First-principles data

TaNb7N8 in Pmm2 / DFT (PBE) (remark: doubtful: it includes the strain energy of another functional's geometry) / energy of formation: -1.31 eV per atom